First-principles data

Compound, Symmetry, System, Functional, Remark, Result
MnCo2Ge, Fm-3m, "Cu substituting for Mn, 1 in 8", PBEsol, -, D(E) averaged from about 0.4 eV below to about 0.4 eV above EF 0.530 states/eV per atom; spin polarisation near the Fermi level 37.53 %; net spin magnetic moment per cell 34.3 μB; largest local magnetic moment (spin contribution) 2.932 μB
AlAu5Mg, P4/mmm, "substitutional copper on the gold site (12-fold site), 1-in-20 replacement", AM05, doubtful: it includes the strain energy of another functional's geometry, substitution energy 0.39 eV
Ir5NbTa3, Imm2, -, r2SCAN, -, calculated E_gap 0.00 eV
Ni2Pt, C2/m, -, LDA, -, calculated E_gap 0.00 eV
Rb2TiF5, Immm, "(100) surface, 10.0 Å film", r2SCAN, -, E_vac − E_VBM 1.81 eV
GaNiFe2 inverse Heusler alloy, -, "neutral antisite gallium on the iron sublattice (next to 4 Fe and 4 Ni), 32-atom supercell", PBEsol+DMFT, -, max. long-lived d moment (PM state) 2.374 μB; largest instantaneous d-shell moment m_inst 2.639 μB
In3AlBa6O12, Amm2, -, r2SCAN, -, me* 0.43 m_e
BeCs2O2, C2/m, "neutral cesium vacancy (5-fold site), pure-element reservoirs, 30-atom supercell", r2SCAN, -, E_form 2.96 eV
YVO4, I41/amd, "Ga substituting for V, 1 in 8", BEEF-vdW, doubtful: it includes the strain energy of another functional's geometry, substitution energy 7.21 eV
AgNiMg2, Fm-3m, "neutral nickel vacancy, 32-atom supercell", r2SCAN, -, average displacement of first-nearest-neighbor atoms away from the defect site 0.009 Å; largest host-atom relaxation distance 0.052 Å
CuFeZr3 (100) surface, C2/m, film thickness 7.8 Å, PBEsol, -, WF 3.01 eV
AlFeCo2, Fm-3m, "substitutional tin on the aluminum site, 1-in-8 replacement", HSE06, -, net spin magnetic moment per cell 41.12 μB; largest local magnetic moment (spin contribution) 3.202 μB
Ru4WV5 (101) surface, P4/mmm, film thickness 11.7 Å, HSE06, doubtful: it includes the strain energy of another functional's geometry, surface energy σ 3.02 J/m2
Ag2Pt2ScY, Pm, -, HSE06, -, calculated E_gap 0.00 eV
NbLaMg2N4, Pmn2_1, -, DD-RSH-CAM, -, calculated widest gap in the density of states around EF 3.979 eV; calculated electronic gap between occupied and empty levels 3.979 eV
InSnAgSe3 (110) surface, Cmcm, film thickness 11.3 Å, PBEsol, -, E_vac − E_VBM 5.33 eV